DFT results

[rev-vdW-DF2] adsorbed layer of atomic fluorine on the Si-terminated NiSi₂(111) surface, 5.9 F atoms/nm² (remark: this method missed its lab check on pure metals): layer adsorption energy per F atom, referenced to HF(g) minus ½ H₂(g), exothermic negative = -1.35 eV
[RPBE on rescaled rev-vdW-DF2 geometries] a layer of atomic F on the Ni-terminated δ-Ni2Si(100) surface, axes b < a < c, 5.7 F atoms/nm² (remark: the same calculation in rev-vdW-DF2 missed its lab check on pure metals; the clean slab may be magnetic): layer adsorption energy per F atom, referenced to HF(g) minus ½ H₂(g), exothermic negative = -0.57 eV
[r2SCAN+rVV10 on rescaled rev-vdW-DF2 geometries] layer of atomic F on the Mo(100) surface, 10.1 F atoms/nm² (remark: the same calculation in rev-vdW-DF2 missed its lab check on pure metals): layer adsorption energy per F atom, referenced to HF(g) minus ½ H₂(g), exothermic negative = -1.81 eV
[rev-vdW-DF2] layer of atomic F on the N-terminated ε-TaN(10-11) surface, 9.5 F atoms/nm² (remark: this method missed its lab check on pure metals): layer adsorption energy per F atom, referenced to HF(g) minus ½ H₂(g), exothermic negative = -1.86 eV
[RPBE on rescaled rev-vdW-DF2 geometries] adsorbed layer of atomic fluorine on the Si-terminated PtSi(011) surface, axes b < a < c, 10.1 F atoms/nm² (remark: the same calculation in rev-vdW-DF2 missed its lab check on pure metals; the layer reconstructs the surface, and other reconstructions may be lower; metastable, as a structure with a displaced host atom lies lower): layer adsorption energy per F atom, referenced to HF(g) minus ½ H₂(g), exothermic negative = -1.03 eV